Computed values

1. Pt2I3Cl (P21), (100) surface: the study of adsorption in HSE06 (starting from r2SCAN's structures) adsorption energy E_ads of CO calculated with the HSE06 hybrid functional -0.01 eV
2. Hg2P3Cl(100) (C2/c): the study of adsorption in HSE06 (starting from r2SCAN+rVV10's structures) adsorption energy E_ads of CO calculated with the HSE06 hybrid functional -0.04 eV
3. Li3HoCl6(10-10) (P321): the study of adsorption in HSE06 (starting from r2SCAN+rVV10's structures) adsorption energy E_ads of CO calculated with the HSE06 hybrid functional -0.43 eV